With r2SCAN, we obtain for the S–Se complex (SSi–SeSi) in elemental silicon (trigonal C_3v center, charge q = +1) a mean distance from S to 3 Si neighbours (for the defect's S, 64-site cell, one k-point) of 2.287 Å and a net spin moment of 1 μB.